First-principles data

Within the study of a defect (r2SCAN, against HSE06's band edges), Mg on Li's site in LiAlSi2As4 in I-4 is found to have a defect formation energy for a midgap Fermi level, minimized over the allowed atomic chemical potentials of 0.34 eV.
Within r2SCAN+rVV10, the Zn3GeTe5 (201) surface in P1, triclinic (remark: may be polar) is found to have an E_surf of 0.50 J m⁻².
Ge2AsS2 in C2/m, monoclinic was studied in vdW-DF-cx, where its magnetic moment equals 0.00 μB/atom.
Within hybrid DFT (HSE06), Pt2ThO6 in P-31m, trigonal is found to have a theoretical Eg (direct) of 3.53 eV.
Ta5WCrC5 in I4mm, tetragonal was studied in DFT (r2SCAN), where its density ρ equals 14.28 g/cc, its energy above the lowest-energy combination of other phases equals 15 meV per atom, its cohesive energy (E_coh) equals 8.00 eV atom⁻¹ and its DOS at the Fermi level equals 0.47 per eV per atom.
Within DFT (r2SCAN), Sr2Nb2O7 in P2_1, monoclinic is found to have a heat of formation of -3.20 eV atom⁻¹.
the Hf6C5O (131) surface in C2/m, monoclinic was studied in DFT (r2SCAN), where its E_surf equals 1.80 J m⁻².
Sr2MnSi2O7 in P-42_1m, tetragonal was studied in r2SCAN+U, where its highest magnetic moment on any atom equals 4.05 μB, its magnetization equals 0.00 T and its ferromagnetic stabilization energy relative to the lowest competing magnetic order equals -2 meV per magnetic atom.
Within DFT (r2SCAN), the (001) surface of Ir2Au4Be2Al in I4/mmm (slab: large) is found to have an energy of hydrogen adsorption with the regularized-restored SCAN (r²SCAN) functional of 0.07 eV, an energy of oxygen adsorption with the regularized-restored SCAN (r²SCAN) functional of 2.55 eV and a difference in adsorption energies (H minus O) at the r²SCAN level of -2.48 eV.
Within r2SCAN+U, RbK6Mo3O13 in P-1, triclinic is found to have an energy above the lowest-energy combination of other phases of 44 meV per atom.
Ca3MgZrO6 in R-3c, rhombohedral was studied in DFT (r2SCAN), where its incompressibility equals 95 GPa.
KFe10Ge4As in P4/m, tetragonal was studied in r2SCAN, with faces that a learned potential relaxed and DFT didn't, where its nanoparticle formation energy ΔEf at a size of 5 nm, using slab models relaxed only with a machine-learned interatomic potential equals 0.195 eV atom⁻¹.